{"formula": "C22F14", "sg": "C2/m", "case": "at 2 GPa", "xc": "HSE06+D3", "remark": "without LO-TO splitting", "top zone-centre optical mode [cm^-1]": 2366}
{"formula": "tetragonal Al8 Cu2 Ni3 Rh3", "sg": "P4/mmm, #123", "xc": "HSE06", "remark": "without LO-TO splitting", "top zone-centre optical mode [cm^-1]": 387}
{"formula": "rhombohedral ordered Cs0.25Rb0.75GdO2", "sg": "R-3m, #166", "xc": "MACE-MPA-0 (machine-learned potential)", "remark": "without LO-TO splitting", "top zone-centre optical mode [cm^-1]": 457}
{"formula": "SnB2O3F2", "sg": "P31m", "xc": "SevenNet-0 (machine-learned potential)", "remark": "without LO-TO splitting", "top zone-centre optical mode [cm^-1]": 974}